DFT results

* anatase TiO2 with 1 Al for Ti and 1 P for Ti in 16 formula units, lowest arrangement found, stress-free, space group P1, the ideal anatase cell's axes a ≤ b: LDA (remark: not checked against measurements; the cell is polar, so this may be a frozen ferroelectric's response; one mode may be slightly unstable; includes local shifts around the defects) formal-charge ionic polarization 10.4 μC/cm2